Computed values

rhombohedral KI<sub>2</sub> (space group R-3m, rhombohedral) was studied in r2SCAN+D3(BJ)-ATM, where its static dielectric constant equals 13. orthorhombic Al<sub>4</sub>GeSnO<sub>10</sub> (space group Amm2, orthorhombic) was studied in DFT-PBEsol, where its static dielectric constant equals 13. Within DFT-PBEsol, tetragonal Cs<sub>2</sub>SbOF<sub>5</sub> (space group I4mm, tetragonal) is found to have a static dielectric constant of 7. tetragonal BeZn<sub>2</sub>CdSe<sub>4</sub> (space group P-42m, tetragonal) was studied in DFT-r2SCAN, where its static dielectric constant equals 9. Within DFT-r2SCAN, α-BaHfP<sub>2</sub>O<sub>8</sub> (ε = +1.5% along [001], all other strain components zero) is found to have a static dielectric constant of 13. Measurements on unstrained Li2O (Fm-3m) find a static permittivity of 6 (at 7-15 GHz, before irradiation, microwave cavity perturbation). alpha-lithium oxide ((110) biaxial strain, ε = +0.8%) was studied in r2SCAN+D3(BJ)-ATM, where its static dielectric constant equals 7. BaCaCdTe3 (space group Cmcm) was studied in DFT-r2SCAN, where its static dielectric constant equals 14. Within DFT-r2SCAN, tetragonal HgCdC<sub>4</sub>N<sub>4</sub>S<sub>4</sub> (space group I-4, tetragonal) (same cell size and shape as HgZnC<sub>4</sub>N<sub>4</sub>S<sub>4</sub>) is found to have a static dielectric constant of 6. As measured, Ba2InTaO6 (Fm-3m) has a static permittivity of 37.2 (ceramic, microwave frequency). Within r2SCAN+D3(BJ)-ATM, double perovskite barium indium tantalate is found to have a static dielectric constant of 25. Within DFT-PBEsol, monoclinic Cu<sub>2</sub>SnO<sub>2</sub> (space group C2/c, monoclinic) (remark: doubtful) is found to have a static dielectric constant of 19. Ba2PCl (space group R-3m) was studied in DFT-PBEsol (remark: doubtful), where its static dielectric constant equals 17. Within DFT-r2SCAN, cubic ordered Mg<sub>0.25</sub>Zn<sub>0.75</sub>Te (space group P-43m, cubic) ((110) biaxial strain, ε = -3%) is found to have a static dielectric constant of 9. tetragonal K<sub>2</sub>LiScI<sub>2</sub>Br<sub>4</sub> (space group I4/m, tetragonal) ((110) biaxial strain, ε = +0.75%) was studied in DFT-r2SCAN, where its static dielectric constant equals 13. trigonal Ge<sub>3</sub>Ga<sub>3</sub>Sb<sub>3</sub>SeS<sub>2</sub> (space group P31m, trigonal) was studied in r2SCAN+D3(BJ)-ATM (remark: doubtful), where its static dielectric constant equals 12. KRbMgZn2Se4 (space group Cm) was studied in DFT-r2SCAN, where its static dielectric constant equals 15. Within DFT-r2SCAN, rhombohedral CsIrTe<sub>2</sub> (space group R-3m, rhombohedral) (uniaxially strained by +2.25% along [0001]) is found to have a static dielectric constant of 14. Within DFT-PBEsol, rhombohedral SrGeF (space group R-3m, rhombohedral) (remark: doubtful) is found to have a static dielectric constant of 16. Experimentally, unstrained GeO2 (phase not stated) has a static permittivity of 7.44 (in the basal plane, 298 K, infrared). Within DFT-r2SCAN, alpha-quartz germania (space group P3<sub>1</sub>21, trigonal) (uniaxially strained by -1.6% along [1-100]) is found to have a static dielectric constant of 6. trigonal Mg<sub>2</sub>Zn<sub>4</sub>S<sub>5</sub>Se (space group P3m1, trigonal) was studied in DFT-r2SCAN, where its static dielectric constant equals 8. Within DFT-r2SCAN, monoclinic CaCdAl<sub>8</sub>O<sub>14</sub> (space group C2, monoclinic) (ε = +1.5% along [010], all other strain components zero) is found to have a static dielectric constant of 9. Measurements on unstrained LiH (Fm-3m) find a static permittivity of 12.9 (table mostly at 300 K). LiH (space group R3m) (-4.5% biaxial strain in the (0001) plane) was studied in DFT-PBEsol, where its static dielectric constant equals 11. Within DFT-PBEsol, BaB2HfO6 (space group R-3c) is found to have a static dielectric constant of 13. As measured, unstrained SiC (α, P63mc) has a static permittivity of 9.7 (298 K, DC). 10H-SiC (space group P3m1) (+1% biaxial strain in the (10-10) plane, other dimensions held) was studied in DFT-r2SCAN, where its static dielectric constant equals 10. tetragonal Ba<sub>2</sub>InO<sub>3</sub>Cl (space group P4/nmm, tetragonal) was studied in DFT-r2SCAN, where its static dielectric constant equals 19. CaAl2S4 (space group P-42m) was studied in DFT-PBEsol, where its static dielectric constant equals 8. K4SeSO6 (space group P3m1) ((0001) in-plane biaxial strain of -1%) was studied in r2SCAN+D3(BJ), where its static dielectric constant equals 7. wolframite-type scandium tantalate (uniaxially strained by -1% along [010]) was studied in DFT-r2SCAN, where its static dielectric constant equals 22. Within DFT-PBEsol, tetragonal RbMgCsF<sub>4</sub> (space group I4mm, tetragonal) (same cell size and shape as RbMgTlF<sub>4</sub>) is found to have a static dielectric constant of 6. Within DFT-r2SCAN, orthorhombic LiGaSeS (space group I2<sub>1</sub>2<sub>1</sub>2<sub>1</sub>, orthorhombic) ((001) biaxial strain, ε = -1.5%) is found to have a static dielectric constant of 8. Within DFT-r2SCAN, tetragonal GaAl<sub>3</sub>P<sub>2</sub>Sb<sub>2</sub> (space group P-4m2, tetragonal) (uniaxially strained by -1% along [001]) (remark: doubtful) is found to have a static dielectric constant of 12. Within DFT-r2SCAN, triclinic Be<sub>2</sub>Zn<sub>3</sub>CdS<sub>4</sub>Te<sub>2</sub> (space group P1, triclinic) is found to have a static dielectric constant of 10. Within DFT-PBEsol, monoclinic scandium vanadate (space group P2/c, monoclinic) (remark: doubtful) is found to have a static dielectric constant of 43.